Calculated properties

compound & symmetry & case & functional & result \\
\hline
monoclinic HfO2 & P21/c & P on Hf's site, charge +1, P relaxed off the site & HSE06 hybrid DFT & distance from P to O (the nearest O among the neighbors of P and of its starting site) 1.52 Å; stretching force constant between P and O (the nearest O among the neighbors of P and of its starting site) 33.3 eV/Å²; distance from P to O (the 2nd to 3rd nearest O among the neighbors of P and of its starting site) 1.55 Å; stretching force constant between P and O (the 2nd to 3rd nearest O among the neighbors of P and of its starting site) 27.5 eV/Å²; distance from P to O (the 4th nearest O among the neighbors of P and of its starting site) 1.59 Å; stretching force constant between P and O (the 4th nearest O among the neighbors of P and of its starting site) 21.5 eV/Å² \\
MgO (magnesia) & - & P$_\text{i}$, charge +3 & GGA-PBEsol & distance from P to O (the 3 nearest O) 1.63 Å; stretching force constant between P and O (the 3 nearest O) 19.9 eV/Å²; distance from P to Mg (the nearest Mg) 2.17 Å; stretching force constant between P and Mg (the nearest Mg) 18.4 eV/Å² \\
bixbyite indium sesquioxide & - & P$_\text{In}$, C2-symmetric In site, charge +2 & HSE06 hybrid DFT & distance from P to O (the 2 nearest O) 1.55 Å; stretching force constant between P and O (the 2 nearest O) 27.9 eV/Å²; distance from P to O (the 3rd to 4th nearest O) 1.58 Å; stretching force constant between P and O (the 3rd to 4th nearest O) 21.6 eV/Å²; distance from P to O (the 5th to 6th nearest O) 2.85 Å; stretching force constant between P and O (the 5th to 6th nearest O) -1.9 eV/Å² \\